crystal & space group & theory & result \\
\hline
tetragonal Y$_2$MgHfN & P4/mmm & DFT (r2SCAN) & DOS at the Fermi level (SOC included) 0.79 per eV per atom; binding energy per atom relative to free atoms (SOC included) 4.88 eV/atom \\
Mo3Si4 & I4/mmm & DFT (r2SCAN) & bulk modulus B$_0$ 227 GPa \\
rhombohedral NaPmIn$_2$I$_6$ & R3 & r²SCAN+rVV10 & electron effective mass 2.40 m₀ \\
tetragonal LaScGe & P4/nmm & DFT (r2SCAN) & average Bader volume per La atom 27.6 Å³; average Bader volume per Sc atom 14.3 Å³; average Bader volume per Ge atom 36.0 Å³ \\
orthorhombic FrKHfO$_3$ & Cmcm & r²SCAN shifted to the HSE06 gap & refractive index along the a axis at 589 nm 1.79; b-axis refractive index at 589 nm 1.86; refractive index along the c axis at 589 nm 1.84 \\
trigonal YBiRuO$_6$ & P$\bar{3}$1c & DFT (r2SCAN) & elastic tensor component C$_{11}$ 224 GPa; elastic tensor component C$_{12}$ 89.1 GPa; elastic tensor component C$_{13}$ 73.6 GPa; elastic tensor component C$_{33}$ 108 GPa; elastic tensor component C$_{44}$ 80.9 GPa; elastic tensor component C$_{15}$ 6.1 GPa \\
orthorhombic C$_{10}$H$_7$ClO & Pna2$_1$ & r²SCAN+rVV10 & electron effective mass 2.40 m₀ \\
orthorhombic ScRh$_2$Ge & Cmcm & DFT (r2SCAN) & ⟨ε$_2$^inter⟩ (800–2500 nm) 23 \\